DFT results

## MgN6 (space group Fddd)
DFT-PBEsol results
remark: doubtful: a label or description may not fit the structure that was computed
mean electronic relative permittivity: 2.254

## As2AuCs4Cu (space group C2/m)
DFT-PBEsol results
remark: doubtful
mean electronic relative permittivity: 7.566
long-wavelength refractive index (mean over directions): 2.751